HSE06 hybrid DFT run on SrCN2 (strontium carbodiimide) (Pa-3) finished: calculated E_gap = 5.68 eV
HSE06 hybrid DFT run on Rb2CdSnS4 (C2/c) finished: calculated E_gap = 2.56 eV
r2SCAN+rVV10 run on CaZnSe2 (P3m1) finished: calculated E_gap = 1.54 eV
r2SCAN meta-GGA run on La4Si2O7Se3 (I4_1/amd) finished: calculated E_gap = 2.71 eV
r2SCAN meta-GGA run on Ir2Cu3 (R-3m) finished: calculated E_gap = 0.00 eV
HSE06 hybrid DFT run on CuGaAlO3(OH) (Pmn21) finished: calculated E_gap = 3.47 eV
HSE06 hybrid DFT run on BeAs2O6 (C2/c) finished: calculated E_gap = 5.15 eV
HSE06 hybrid DFT run on TaNbO2I4 (Pmn2_1) finished: calculated E_gap = 1.79 eV
HSE06 hybrid DFT run on AgAlS2 (R-3m) finished: calculated E_gap = 2.60 eV; vs experiment: AgAlS2 (chalcopyrite, I-42d): band gap 3.13 eV
r2SCAN meta-GGA run on B37N35 (P3m1) finished: calculated E_gap = 1.34 eV
HSE06 hybrid DFT run on Mg30SnSe32 (Pm-3m) finished: calculated E_gap = 1.11 eV
HSE06 hybrid DFT run on Ca2TaVO6 (P2_1/c) finished: calculated E_gap = 2.61 eV